First-principles data

Within HSE06-D3(BJ)//r2SCAN+rVV10, the reaction O-[C3H9Si]* + Ir(acac)3 → O-Ir(acac)2* + [C3H9Si]acac (Ir(acac)3 = tris(acetylacetonato)iridium) at a full inhibitor layer of (dimethylamino)trimethylsilane (bound by SiMe3(NMe2) + H* → SiC3H9* + C2H7N; 2.8 per nm²) on a-SiO$_2$ (4.1 OH/nm²) (supercell area of 1.45 nm²) (remark: not checked against measurements; crowded by its periodic images; from a constrained structure, not a true saddle; one patch of a glass that a learned potential made; the slab has a lower form) is found to have an activation barrier (from the adsorbed state) of 5.39 eV.